Ba₂MgF₆ in P-3m1 was studied in HSE06, where its calculated largest gap near EF equals 9.536 eV and its calculated gap between the highest occupied and lowest unoccupied levels equals 9.536 eV.
Neutral V_{Sn} (next to 3 Ge and 1 Sn) in Sn₃GeSi₈ in P3m1 (48 atoms per supercell) was studied in mBEEF (remark: doubtful: the moment doesn't fit the electron count, so bands are partly filled on this k-mesh), where its net magnetic moment of the simulation cell (spin only) equals 0.736 Bohr magnetons and its largest single-site spin moment (m_max) equals 0.075 Bohr magnetons.
Neutral V_{S} in Nb₂SSe₃ in P-6m2 (relative to the pure elements, supercell of 36 atoms) was studied in PET-OMat-S (machine-learned potential) (remark: doubtful: it includes the strain energy of another functional's geometry), where its defect formation energy equals 2.52 eV.
Within PBEsol, the (001) surface of Fe3Co4 in I4/mmm (9.8 Å film) is found to have an average DOS within approximately ±0.2 eV of the Fermi level of 0.527 states/eV per atom, a spin polarisation of the electronic states near the Fermi level of -38.85 % and a largest single-site spin moment (m_max) of 2.713 Bohr magnetons.
Within r2SCAN, the (110) surface of CsCl-type LuCd in Pm-3m (12.8 Å film) is found to have an average DOS within approximately ±0.2 eV of the Fermi level of 0.754 states/eV per atom.
Within r²SCAN+rVV10, Pb₄GeTe₅ in I4 is found to have a volume of 32.9 Å^3/atom.
Within PBEsol, a neutral As vacancy (site 7 of 8) in Ga3AlAs4 in R3m (48-atom cell, from the pure elements) is found to have a defect formation energy of 3.16 eV.
YAgSSe in P2₁ was studied in PBEsol, where its volume equals 22.2 Å^3/atom.
W_{Mo} in ZrMo₂VS₈ in Imm2 (1 out of 4) was studied in PBEsol, where its average DOS within approximately ±0.4 eV of the Fermi level equals 0.270 states/eV per atom, its spin polarisation of the electronic states near the Fermi level equals 32.67 %, its net magnetic moment of the simulation cell (spin only) equals 2.275 Bohr magnetons and its largest single-site spin moment (m_max) equals 1.087 Bohr magnetons.
The (10-10) surface of TiNbSi in P-62m (17.6 Å film) was studied in HISS+SOC, where its average DOS within approximately ±0.2 eV of the Fermi level equals 0.336 states/eV per atom.
Within PET-OMat-S (machine-learned potential), neutral V_{Zn} (site 1 of 3) in ZrRh₃Zn₂ in P-3m1 (relative to the pure elements, supercell of 36 atoms) is found to have a defect formation energy of 2.55 eV.
Ga substituting for Ge in RbGeFBr2 in P21/m (1 in 6) was studied in HSE06, where its ΔE_sub equals 0.23 eV.